DFT results

K2Tl2OsO6 [C2/m]; r2SCAN meta-GGA; field gradient Vzz (Os) 19.7 ×10²¹ V/m²; field gradient's asymmetry (Os) 0.37; quadrupole coupling size (Os) 409 MHz; highest NQR line (Os) 209 MHz
Ni9IrGa2 [P4/mmm]; r2SCAN meta-GGA; field gradient Vzz (Ir) -2.00 ×10²¹ V/m²; field gradient's asymmetry (Ir) 0.00; quadrupole coupling size (Ir) 39.5 MHz; highest NQR line (Ir) 19.7 MHz
BaSrPt [P3m1]; r2SCAN+rVV10; field gradient Vzz (Pt) -0.45 ×10²¹ V/m²; field gradient's asymmetry (Pt) 0.00
HfZr2Ni2AuZn3 [Amm2]; r2SCAN meta-GGA; field gradient Vzz (Hf) 8.49 ×10²¹ V/m²; field gradient's asymmetry (Hf) 0.05; quadrupole coupling size (Hf) 692 MHz; highest NQR line (Hf) 148 MHz
Pd6PtAu [C2/m]; r2SCAN meta-GGA; field gradient Vzz (Pt) -1.41 ×10²¹ V/m²; field gradient's asymmetry (Pt) 0.63; field gradient Vzz (Au) -1.26 ×10²¹ V/m²; field gradient's asymmetry (Au) 0.06; quadrupole coupling size (Au) 16.6 MHz; highest NQR line (Au) 8.31 MHz
SrIrPdGaSn [P4/nmm]; r2SCAN meta-GGA; field gradient Vzz (Ir) -5.66 ×10²¹ V/m²; field gradient's asymmetry (Ir) 0.00
SrPt3ZnB [P6/mmm]; r2SCAN meta-GGA; field gradient Vzz (B) -0.03 ×10²¹ V/m²
Ca3Rh2Au [P4/mmm]; r2SCAN meta-GGA; field gradient Vzz (Au) -6.67 ×10²¹ V/m²; field gradient's asymmetry (Au) 0.00; quadrupole coupling size (Au) 88.3 MHz; highest NQR line (Au) 44.1 MHz